Computed values

[r2SCAN+rVV10] hexagonal actinium trichloride (P6_3/m): bulk modulus = 32 GPa
[r2SCAN+rVV10] orthorhombic Cs2NiO3 (Cmme): volume = 21.6 Å³/atom
[HSEsol] NaLi3Cl4 (I-42m): volume = 22.0 Å³/atom
[r²SCAN] cubic CsMgScF6 (F-43m): formation energy = -3.79 eV/atom
[r²SCAN] monoclinic Cs2SiSe3 (C2/m): net magnetic moment = 0.00 μB/atom
[GGA-PBE] Hf2WCoB4 (Immm): net magnetic moment = 0.00 μB/atom
[r2SCAN+rVV10] KBiTc2O6 (R3): volume = 12.4 Å³/atom
[GGA-PBE] trigonal MnCuSb6Te2 (P-3m1): formation energy = -0.03 eV/atom
[r²SCAN] LaLuSb (I4/mmm): net magnetic moment = 0.00 μB/atom
[GGA-PBE] rhombohedral NbMoC2 (R-3m): net magnetic moment = 0.00 μB/atom
[r²SCAN] triclinic O4N3H9S2 (P1): formation energy = -0.62 eV/atom
[GGA-PBE] ZrB (Pbam): formation energy = -0.72 eV/atom
[r2SCAN+D4] orthorhombic BiCuSe2 (Pnma): calculated band gap = 0.55 eV
[r²SCAN] tetragonal SrMnGe (P4/nmm): density = 4.94 g/cm³, cohesive energy = 3.54 eV/atom
[GGA-PBE] Cs5K5Te2Se3 (R3m): volume = 48.8 Å³/atom
[r2SCAN+D4] NSO3F3 (R3): density = 2.24 g/cm³, energy above competing phases = 323 meV/atom
[r2SCAN+rVV10] triclinic anhydrous magnesium perchlorate (P-1): formation energy = -0.58 eV/atom; vs expt.: Mg(ClO4)2 (P21/c): formation enthalpy = -135.97 kcal/mol (298 K)
[r²SCAN] monoclinic Sc2RuSi2 (C2/m): bulk modulus = 129 GPa
[r2SCAN+rVV10] orthorhombic mercuric bromoiodide (P2_12_12_1): bulk modulus = 11 GPa
[G₀W₀@r2SCAN, before the exciton] normal spinel dimagnesium titanate: calculated band gap by G0W0, before the exciton = 7.39 eV
[r2SCAN+U] Cr7O12 (P312): formation energy = -2.15 eV/atom
[r²SCAN] L12 titanium trialuminide: bulk modulus = 116 GPa; vs expt.: TiAl3 (tI8, I4/mmm): bulk modulus = 105.6 GPa (polycrystal, average of single-crystal constants)
[GGA-PBE] hexagonal BaPO3 (P6_3mc): net magnetic moment = 0.00 μB/atom
[a learned potential, on a structure that the potential relaxed and DFT didn't] rhombohedral Y2Co3O8 (R-3m): volume by a learned potential, on a structure that it relaxed and DFT didn't = 11.14 Å³ per atom, formation energy by a learned potential, on a structure that it relaxed and DFT didn't = -2.243 eV per atom, energy above rivals by a learned potential, on a structure that it relaxed and DFT didn't = 71 meV per atom